Calculated properties

1. B4 zinc oxide, (0001) biaxial strain, ε = +1.6%: DFT-PBE hole effective mass (harmonic mean over directions) 0.422 m₀; vs expt.: unstrained ZnO (wurtzite, P63mc): hole mass 0.59 m_e